r²SCAN run on Ni7Sn in Fm-3m finished: density of electronic states g(E) within roughly 0.4 eV on either side of the Fermi level = 0.964 states/eV per atom, spin polarisation near the Fermi level = -62.73 %, maximum site-projected spin moment = 0.891 μ_B